Computed values

crystal & method & remark & result \\
\hline
single In adatom at an A step (with a square microfacet) of Al(111) & DFT (PBEsol) & the same calculation in r2SCAN+rVV10 missed its lab check on barriers & terrace hopping barrier, upper terrace 0.019 eV; activation energy for adatom hopping along the foot of the step 0.201 eV; barrier for adatom descent by rolling over the step edge, from the upper-edge site 0.237 eV; Ehrlich–Schwoebel barrier for hopping (step-descent saddle energy minus terrace saddle energy) 0.207 eV; Ea for step descent by exchange (initial state at the upper step edge) 0.173 eV; Ehrlich-Schwoebel (ES) barrier, exchange mechanism, as descent saddle minus terrace saddle 0.143 eV \\
single Sn adatom at an A step (with a square microfacet) of Ru(0001) & r2SCAN+rVV10 & this method missed its lab check on barriers; the slab's magnetism may be an artefact & terrace hopping barrier, upper terrace 0.142 eV; activation energy for adatom hopping along the foot of the step 0.526 eV; barrier for adatom descent by rolling over the step edge, from the upper-edge site 0.324 eV; Ehrlich–Schwoebel barrier for hopping (step-descent saddle energy minus terrace saddle energy) 0.435 eV \\
a single Ru adatom at a B step (with a triangular microfacet) of Ag(111) & DFT (PBEsol) & the same calculation in r2SCAN+rVV10 missed its lab check on barriers; the adatom is metastable, as it's lower once it enters or rearranges the surface & terrace hopping barrier, upper terrace 0.028 eV; activation energy for adatom hopping along the foot of the step 0.500 eV; barrier for adatom descent by rolling over the step edge, from the upper-edge site 0.802 eV; Ehrlich–Schwoebel barrier for hopping (step-descent saddle energy minus terrace saddle energy) 0.718 eV; Ea for step descent by exchange (initial state at the upper step edge) 0.002 eV; Ehrlich-Schwoebel (ES) barrier, exchange mechanism, as descent saddle minus terrace saddle -0.082 eV \\
single W adatom at an A step (with a square microfacet) of Ir(111) & RPBE & the same calculation in r2SCAN+rVV10 missed its lab check on barriers & terrace hopping barrier, upper terrace 0.634 eV; activation energy for adatom hopping along the foot of the step 1.251 eV; barrier for adatom descent by rolling over the step edge, from the upper-edge site 1.098 eV; Ehrlich–Schwoebel barrier for hopping (step-descent saddle energy minus terrace saddle energy) 0.317 eV; Ea for step descent by exchange (initial state at the upper step edge) 0.562 eV; Ehrlich-Schwoebel (ES) barrier, exchange mechanism, as descent saddle minus terrace saddle -0.219 eV \\
single Cr adatom at an A step (with a square microfacet) of Pd(111) & r2SCAN+rVV10 & this method missed its lab check on barriers; the slab's magnetism may be an artefact & terrace hopping barrier, upper terrace 0.083 eV; activation energy for adatom hopping along the foot of the step 0.401 eV; barrier for adatom descent by rolling over the step edge, from the upper-edge site 0.570 eV; Ehrlich–Schwoebel barrier for hopping (step-descent saddle energy minus terrace saddle energy) 0.569 eV; Ea for step descent by exchange (initial state at the upper step edge) 0.295 eV; Ehrlich-Schwoebel (ES) barrier, exchange mechanism, as descent saddle minus terrace saddle 0.294 eV \\